Computed values

| Compound | Case | Functional | Remark | E_seg^FS, substitutional solute from bulk Al3Sc to the Al3Sc fracture surface (negative = bound) [eV] |
|---|---|---|---|---|
| Ru in place of Al at the Al3Sc(111)/AlN(000-1) (wurtzite, N-terminated) coincidence interface | one impurity atom per 1.16 nm², near-coincidence match of 4:13 surface cells, in-plane rotation 13.9°, misfit accommodated by straining AlN 3.2% and 3.2% | DFT-r2SCAN | not checked against measurements; an idealized interface, with no sites tried inside the AlN; the conductor would break within itself first; the fracture surfaces are metastable | -0.21 |